Relaxed structures from a DFT study of atomic N adsorbed on Ru(0001) precovered with 2.9 tmm per nm²

They can include metastable forms and reference structures, such as a clean host or a free molecule. Learned potentials proposed many of the starting structures, and made any amorphous part.

A slab (C12H18NRu64), relaxed in rev-vdW-DF2 with the first 32 atoms held:
95
Lattice="10.8425 0 0 -5.4212 9.3898 0 0 0 22.5" pbc="T T F"
Ru 0 1.565 6
Ru 2.711 1.565 6
Ru 5.421 1.565 6
Ru 8.132 1.565 6
Ru -1.355 3.912 6
Ru 1.355 3.912 6
Ru 4.066 3.912 6
Ru 6.777 3.912 6
Ru -2.711 6.26 6
Ru 0 6.26 6
Ru 2.711 6.26 6
Ru 5.421 6.26 6
Ru -4.066 8.607 6
Ru -1.355 8.607 6
Ru 1.355 8.607 6
Ru 4.066 8.607 6
Ru 1.355 0.783 8.138
Ru 4.066 0.783 8.138
Ru 6.777 0.783 8.138
Ru 9.487 0.783 8.138
Ru 0 3.13 8.138
Ru 2.711 3.13 8.138
Ru 5.421 3.13 8.138
Ru 8.132 3.13 8.138
Ru -1.355 5.477 8.138
Ru 1.355 5.477 8.138
Ru 4.066 5.477 8.138
Ru 6.777 5.477 8.138
Ru -2.711 7.825 8.138
Ru 0 7.825 8.138
Ru 2.711 7.825 8.138
Ru 5.421 7.825 8.138
Ru -0.008 1.558 10.25
Ru -1.351 3.904 10.246
Ru -1.353 8.606 10.238
Ru 2.716 1.562 10.278
Ru 5.429 1.555 10.269
Ru 8.149 1.569 10.268
Ru 1.36 3.904 10.265
Ru 4.065 3.911 10.26
Ru 6.791 3.92 10.258
Ru -2.698 6.243 10.281
Ru -0.014 6.269 10.278
Ru 2.713 6.259 10.273
Ru 5.433 6.259 10.277
Ru -4.066 8.603 10.262
Ru 1.345 8.605 10.293
Ru 4.079 8.601 10.28
Ru 1.346 0.827 12.348
Ru 6.83 0.806 12.305
Ru -0.014 3.123 12.285
Ru 2.71 3.119 12.302
Ru 5.372 3.112 12.349
Ru 4.071 5.49 12.295
Ru 2.687 7.842 12.333
Ru 4.075 0.835 12.353
Ru 9.491 0.791 12.361
Ru 8.118 3.111 12.36
Ru -1.316 5.424 12.391
Ru 1.391 5.425 12.358
Ru 6.764 5.47 12.385
Ru -2.755 7.773 12.355
Ru 0.096 7.807 12.426
Ru 5.453 7.813 12.375
N -1.415 8.628 13.387
C 7.569 2.886 14.447
C 1.022 7.455 14.37
C 0.114 0.099 14.506
C 9.685 0.781 14.514
C 1.338 0.864 14.515
C 5.074 3.027 14.524
C 6.35 3.679 14.481
C 1.718 5.063 14.517
C 6.452 5.128 14.511
C -0.752 5.618 14.512
C 0.662 6.027 14.463
H 2.12 7.61 14.523
C 5.568 8.044 14.523
H 7.404 1.841 14.752
H 2.232 0.343 14.874
H 9.736 1.807 14.89
H 1.243 1.882 14.91
H 5.056 1.993 14.882
H 4.222 3.623 14.869
H 1.467 4.053 14.858
H 2.699 5.414 14.858
H 5.544 5.616 14.88
H -1.419 6.393 14.912
H -4.339 7.618 14.896
H 8.856 0.214 14.957
H 8.409 3.33 14.995
H -0.9 4.653 15.017
H 7.354 5.511 15.005
H 4.681 7.577 14.972
H 0.473 8.15 15.018

A slab (C12H18NRu64), relaxed in rev-vdW-DF2 with the first 32 atoms held:
95
Lattice="10.8425 0 0 -5.4212 9.3898 0 0 0 22.5" pbc="T T F"
Ru 0 1.565 6
Ru 2.711 1.565 6
Ru 5.421 1.565 6
Ru 8.132 1.565 6
Ru -1.355 3.912 6
Ru 1.355 3.912 6
Ru 4.066 3.912 6
Ru 6.777 3.912 6
Ru -2.711 6.26 6
Ru 0 6.26 6
Ru 2.711 6.26 6
Ru 5.421 6.26 6
Ru -4.066 8.607 6
Ru -1.355 8.607 6
Ru 1.355 8.607 6
Ru 4.066 8.607 6
Ru 1.355 0.783 8.138
Ru 4.066 0.783 8.138
Ru 6.777 0.783 8.138
Ru 9.487 0.783 8.138
Ru 0 3.13 8.138
Ru 2.711 3.13 8.138
Ru 5.421 3.13 8.138
Ru 8.132 3.13 8.138
Ru -1.355 5.477 8.138
Ru 1.355 5.477 8.138
Ru 4.066 5.477 8.138
Ru 6.777 5.477 8.138
Ru -2.711 7.825 8.138
Ru 0 7.825 8.138
Ru 2.711 7.825 8.138
Ru 5.421 7.825 8.138
Ru 1.363 3.912 10.228
Ru 0.005 1.558 10.262
Ru 2.708 1.564 10.282
Ru 5.427 1.558 10.261
Ru 8.142 1.565 10.283
Ru -1.357 3.928 10.264
Ru 4.066 3.929 10.266
Ru 6.784 3.918 10.259
Ru 0.01 6.237 10.272
Ru 2.722 6.244 10.298
Ru -2.709 6.26 10.263
Ru 5.435 6.264 10.267
Ru -4.074 8.594 10.258
Ru -1.355 8.606 10.258
Ru 1.366 8.612 10.27
Ru 4.076 8.608 10.286
Ru 4.043 0.778 12.298
Ru 6.799 0.796 12.299
Ru -0.055 3.131 12.343
Ru 2.761 3.102 12.35
Ru 5.421 3.065 12.341
Ru 8.166 3.152 12.313
Ru -2.727 7.82 12.29
Ru 2.717 7.799 12.34
Ru -0.013 7.896 12.341
Ru 1.376 0.755 12.358
Ru 9.487 0.834 12.376
Ru 6.814 5.441 12.364
Ru 4.122 5.463 12.384
Ru -1.365 5.55 12.389
Ru 1.393 5.576 12.425
Ru 5.419 7.83 12.38
N 1.348 3.859 13.385
C 1.494 6.629 14.341
C 0.096 7.083 14.444
C 0.017 0.19 14.511
C 1.327 0.802 14.526
C 9.641 0.973 14.54
C 5.48 2.818 14.507
C 5.519 4.255 14.493
C 6.806 4.939 14.473
C 4.279 5.016 14.511
C -0.987 6.088 14.498
H 2.215 7.478 14.485
C 5.342 8.132 14.516
C -0.172 8.489 14.48
H 6.395 2.313 14.843
H 7.651 4.297 14.77
H 3.411 4.421 14.822
H -1.164 8.813 14.814
H 0.641 9.15 14.802
H 2.116 0.168 14.948
H 1.375 1.84 14.868
H -1.091 2.01 14.879
H 4.559 2.355 14.879
H -0.686 5.128 14.942
H 4.393 7.771 14.925
H 8.779 0.468 14.993
H 1.791 5.812 15.01
H 6.834 5.892 15.011
H 4.34 5.967 15.042
H -1.902 6.476 14.963
H 6.206 7.634 14.97

A slab (C12H18NRu64), relaxed in rev-vdW-DF2 with the first 32 atoms held:
95
Lattice="10.8425 0 0 -5.4212 9.3898 0 0 0 22.5" pbc="T T F"
Ru 0 1.565 6
Ru 2.711 1.565 6
Ru 5.421 1.565 6
Ru 8.132 1.565 6
Ru -1.355 3.912 6
Ru 1.355 3.912 6
Ru 4.066 3.912 6
Ru 6.777 3.912 6
Ru -2.711 6.26 6
Ru 0 6.26 6
Ru 2.711 6.26 6
Ru 5.421 6.26 6
Ru -4.066 8.607 6
Ru -1.355 8.607 6
Ru 1.355 8.607 6
Ru 4.066 8.607 6
Ru 1.355 0.783 8.138
Ru 4.066 0.783 8.138
Ru 6.777 0.783 8.138
Ru 9.487 0.783 8.138
Ru 0 3.13 8.138
Ru 2.711 3.13 8.138
Ru 5.421 3.13 8.138
Ru 8.132 3.13 8.138
Ru -1.355 5.477 8.138
Ru 1.355 5.477 8.138
Ru 4.066 5.477 8.138
Ru 6.777 5.477 8.138
Ru -2.711 7.825 8.138
Ru 0 7.825 8.138
Ru 2.711 7.825 8.138
Ru 5.421 7.825 8.138
Ru 1.361 3.912 10.239
Ru -2.712 6.26 10.246
Ru 0.009 1.576 10.291
Ru 2.707 1.563 10.27
Ru 5.43 1.564 10.259
Ru 8.136 1.563 10.273
Ru -1.333 3.915 10.275
Ru 4.068 3.912 10.28
Ru 6.781 3.912 10.266
Ru -0.009 6.257 10.281
Ru 2.714 6.261 10.264
Ru 5.429 6.27 10.25
Ru -4.058 8.588 10.268
Ru -1.347 8.589 10.258
Ru 1.357 8.598 10.279
Ru 4.065 8.601 10.282
Ru 1.348 0.724 12.302
Ru 4.079 0.836 12.345
Ru 6.792 0.77 12.296
Ru 9.516 0.793 12.335
Ru 5.419 3.144 12.298
Ru 4.112 5.466 12.349
Ru 6.782 5.49 12.286
Ru -0.063 3.052 12.425
Ru 2.756 3.095 12.352
Ru 8.073 3.118 12.363
Ru -1.416 5.462 12.387
Ru 1.337 5.543 12.358
Ru -2.713 7.849 12.361
Ru 0.006 7.836 12.387
Ru 2.691 7.806 12.376
Ru 5.433 7.815 12.362
N 1.407 3.951 13.383
C -0.824 2.429 14.373
C -2.64 8.428 14.449
C 4.141 1.135 14.52
H 9.605 1.4 14.529
C 7.599 3.024 14.521
C -1.879 3.455 14.466
C -1.528 4.885 14.512
C 4.142 5.451 14.515
C 4.091 6.894 14.507
C 2.824 7.587 14.526
C 5.318 7.655 14.514
C -0.138 8.287 14.51
C -1.346 9.094 14.48
H -3.464 9.088 14.757
H 5.081 1.58 14.864
H 3.252 1.663 14.878
H 7.413 2 14.864
H 6.853 3.748 14.864
H 3.244 4.938 14.872
H 5.072 5.025 14.911
H -0.522 5.076 14.91
H 1.987 6.988 14.895
H 6.181 7.098 14.891
H 0.736 8.836 14.875
H 0.056 2.558 15.016
H -2.288 5.494 15.019
H -0.251 7.315 15.005
H -2.668 7.478 14.997
H 2.862 8.588 14.976
H 5.24 8.656 14.957
